## Na2Ga2SeTe3 (C2)
r2SCAN meta-GGA results
a-axis lattice constant: 12.21 Å
b lattice parameter: 7.087 Å
lattice constant c: 6.959 Å
density ρ: 4.226 g cm⁻³
mean nearest-neighbour (NN) spacing: 2.615 Å
∠(a, c) of the conventional cell: 122.4 degrees

## LaOH (R-3m)
r2SCAN meta-GGA results
frequency of the lowest Γ-point optical mode (negative values denote imaginary frequencies): 98.28 cm-1
mean electronic dielectric constant ε_∞: 4.374
orientationally averaged refractive index in the long-wavelength limit: 2.091
extraordinary minus ordinary refractive index: -0.024